Computed values

Cs2PrSmSe4 [P2/m]; r2SCAN+rVV10 (remark: 4f levels left out); energy above hull 3 meV/atom; density 5.33 g/cm³
NiTeO2 [P1]; r2SCAN+U; energy of formation -0.86 eV per atom